According to DFT-r2SCAN, LaIrSi2 (R-3m, No. 166) has a resistivity × MFP, worst axis of 30.2 ×10⁻¹⁶ Ω m². At the DFT-r2SCAN level, Sr3Al2ZrO9 (P-3m1) shows a resistivity × MFP, worst axis of 48.9 ×10⁻¹⁶ Ω m² and a spin polarization of the current of -99 %. According to DFT-r2SCAN, MgAu5Zn2 (Fmm2, No. 42) has a resistivity × MFP, worst axis of 11.2 ×10⁻¹⁶ Ω m². According to DFT-r2SCAN, YMg4Cu (Pmma, No. 51) has a resistivity × MFP, worst axis of 24.3 ×10⁻¹⁶ Ω m².